DFT (PBEsol) gives LaTiPt<sub>2</sub>Ge<sub>2</sub> in No. 164 (keeping the LaScPt<sub>2</sub>Ge<sub>2</sub> lattice) a basal-plane resistivity due to electron-phonon scattering at 300 K of 60.86 uOhm cm, an e-ph resistivity at 300 K (I ∥ c) of 52.43 uOhm cm, a λ<sub>ep</sub> of 0.458 and an electron mean free path at 300 K of 3.863 nm.